Computed values

bare GaN (10$\bar{1}$0) substrate, I atom (bonded to Si, and to Ga of the surface; one of 2 alike) of intact adsorbed SiH2I2, surface coverage 1.01 nm⁻²
functional: r2SCAN ΔSCF on r2SCAN+rVV10 geometries
remark: its lab check passed, but had no case like this; at best metastable, as a reacted form is lower
I 3d5/2 BE (vs. E$_{vac}$ of the adsorbate-free surface, one-point calibration to experiment): 626.43 eV

bare wurtzite ZnO(10-10), I atom (bonded to 2 Zn of the surface) of reacted SiH2I2 (split into H2ISi (on O and Zn) and I (on Zn)), coverage 0.75 per nm²
functional: HSE06 ΔSCF on r2SCAN+rVV10 geometries
remark: its lab check passed, but had no case like this; other products may be lower
I 3d5/2 BE (vs. E$_{vac}$ of the adsorbate-free surface, one-point calibration to experiment): 624.95 eV